DFT results

Formula	Symmetry	System	Functional	Result
TiSnS₃Se	P3m1	-	r²SCAN+D3(BJ)	enthalpy of formation -0.99 eV atom⁻¹
CsICl₂	R3̄m	applied [0001]–[11̄00] shear of +3%	GW (G0W0 from PBE)	computed direct band gap 4.745 eV